When α-GeS is calculated with rev-vdW-DF2, the longest distance from S to its first shell of neighbours is 2.467 Å.
We ran PET-MAD-S 1.6 (machine-learned potential) on AuInSe2 (P3m1) and found that its shear modulus (Hill average) is 10.41 GPa, its Young's modulus (Hill average) is 28.93 GPa, its elastic constant C11 is 88.65 GPa, its elastic constant C12 is 67.41 GPa, its elastic constant C13 is 14.86 GPa and its elastic constant C33 is 56.91 GPa.
We ran DFT (LDA) on AlB3N4 (Imm2) (external pressure of 3 GPa) and found that its computed band gap is 2.02 eV.
We ran DFT (PBE) on In2NAs (P-4m2) and found that its lattice constant a is 3.957 Å, its lattice constant c is 5.648 Å, its density is 5.983 g/cm³ and its mean distance to the nearest neighbour is 2.360 Å.